When MgCd₃S₂Se₂ (#8) is calculated with PBEsol, the shortest distance between two atoms is 2.438 Å.
We ran PBE on ScB₂N₃ (#12) and found that its shortest distance between two atoms is 1.438 Å.
We ran PBEsol on BaNCSCl (#11) and found that its shortest distance between two atoms is 1.188 Å.
When GaAl₃S₆ (#8) is calculated with PBEsol, the shortest distance between two atoms is 2.232 Å.
We ran PBEsol on CuAl₃ (#12) and found that its shortest distance between two atoms is 2.638 Å.
When Ge₂N₂O (#9) is calculated with PBEsol, the shortest distance between two atoms is 1.781 Å.
When the (112̄0) facet of LiNbO3-type LiTaO₃ (5.1 Å thick) is calculated with PBEsol (remark: doubtful), the shortest distance between two atoms is 1.797 Å.
When wolframite InNbO₄ is calculated with r2SCAN, the shortest distance between two atoms is 1.884 Å.
We ran PBEsol on LaYO₃ (#12) and found that its shortest distance between two atoms is 2.158 Å.
When Pb3Cd2Se5 (C2/m) is calculated with r2SCAN, the shortest distance between two atoms is 2.767 Å.
We ran PBEsol on Cs₂O₆BrCl (#8) and found that its shortest distance between two atoms is 1.501 Å.
We ran PBE on ZrTiO₄ (#13) and found that its shortest distance between two atoms is 1.932 Å.
When ZrVSe4 (Pc) is calculated with PBEsol, the shortest distance between two atoms is 2.402 Å.
When ZrTi₃N₄ (#12) is calculated with PBEsol, the shortest distance between two atoms is 2.059 Å.
We ran PBE on Ni₂GeSi (#11) and found that its shortest distance between two atoms is 2.286 Å.
When CoNiGeSi (P21/m) is calculated with PBE, the shortest distance between two atoms is 2.254 Å.
We ran PBEsol on In₂Hf₂O₇ (#12) and found that its shortest distance between two atoms is 1.905 Å.
We ran PBEsol on Ta₃GeSi₅ (#5) and found that its shortest distance between two atoms is 2.535 Å.
We ran PBE on In₂S₂Se (#5) and found that its shortest distance between two atoms is 2.571 Å.
When Li₃AlGa₂O₆ (#12) is calculated with PBEsol, the shortest distance between two atoms is 1.853 Å.
When SrVN₂ (#14) is calculated with PBEsol, the shortest distance between two atoms is 1.807 Å.
We ran PBEsol on TaNbO₅ (#11) and found that its shortest distance between two atoms is 1.793 Å.
We ran PBEsol on Co₃Pd₂ (#12) and found that its shortest distance between two atoms is 2.465 Å.
When monoclinic NaOH (P21/m) is calculated with r2SCAN, the shortest distance between two atoms is 0.965 Å.
When HfTiO₄ (#12) is calculated with PBEsol, the shortest distance between two atoms is 1.747 Å.
When Mo₄Re (#12) is calculated with PBEsol, the shortest distance between two atoms is 2.666 Å.
We ran PBEsol on IrCo (#12) and found that its shortest distance between two atoms is 2.520 Å.
When thortveitite-type In₂Ge₂O₇ is calculated with PBEsol, the shortest distance between two atoms is 1.752 Å.
We ran PBE on TiAl4 (C2/m) and found that its shortest distance between two atoms is 2.658 Å.
We ran PBE on Ni₃Cd₂Sn₂ (#12) and found that its shortest distance between two atoms is 2.585 Å.
We ran PBEsol on BaLa₂ZrO₆ (#14) and found that its shortest distance between two atoms is 2.080 Å.
We ran PBEsol on HfTiSe₄ (#7) and found that its shortest distance between two atoms is 2.462 Å.